NbV2C (space group Cmcm), Mo substituting for V, 1 in 12 by HSE06 → density of states N(E) averaged over approximately EF ± 0.4 eV 0.300 states/eV per atom
Y5SiSe4 (space group No. 87), neutral selenium-site vacancy, 30-site supercell, all Δμ = 0 relative to the elemental phases by HSE06 (remark: doubtful: it includes the strain energy of another functional's geometry) → E_form 4.35 eV
VPd2NiGe2(1 0 0) surface (space group No. 11), 12.4 Å thick layer by r²SCAN → density of states N(E) averaged over approximately EF ± 0.2 eV 0.650 states/eV per atom
Zr6ZnSb2(10-10) surface (space group No. 189), 6.6 Å thick layer by r²SCAN → surface energy 1.70 J m-2
W2Mo3S4Se6 (space group No. 8), freestanding sheet, 2 monolayers by rev-vdW-DF2 (remark: doubtful) → conduction band minimum below the vacuum level 4.06 eV
Sr2NiCuP2(11-20) surface (space group No. 187), 4.0 Å thick layer by HSE06 (remark: doubtful) → conduction band minimum below the vacuum level 2.73 eV
Sc2GaAl2N5 (space group No. 44), neutral interstitial nitrogen, 50-site supercell, all Δμ = 0 relative to the elemental phases by r²SCAN → E_form 2.03 eV
InGa3AsSb3 (space group No. 6), tellurium dopant on an antimony site (site 2 of 3), 1 of 12 replaced by r²SCAN → substitution energy 0.01 eV
Mn2FeGa(1 1 0) surface (space group No. 216), 6.0 Å thick layer by HSE06 → density of states N(E) averaged over approximately EF ± 0.2 eV 0.243 states/eV per atom, spin polarisation of the electronic states near the Fermi level 34.77 %, largest local spin magnetic moment μ_spin 4.045 Bohr magnetons
Ca2Y2Au3 (space group R-3m) by PET-MAD-S 1.6 (machine-learned potential) → elastic stiffness coefficient c44 27.18 GPa, polycrystalline Poisson's ratio ν (Hill average) 0.313, longitudinal sound velocity vl (polycrystalline) 3.286 km s⁻¹, transverse acoustic velocity vT in polycrystalline form 1.715 km s⁻¹, Debye characteristic temperature from elastic data 192.1 K
MnPtSe4 (space group C2/m), V substituting for Mn, 1 in 6 by r²SCAN (remark: not the ground state; doubtful: it includes the strain energy of another functional's geometry) → substitution energy -0.21 eV
LaRh2Cu4 (space group No. 139), neutral rhodium-on-copper antisite defect, 28-site supercell, all Δμ = 0 relative to the elemental phases by SevenNet-l3i5 (machine-learned potential) → E_form -0.16 eV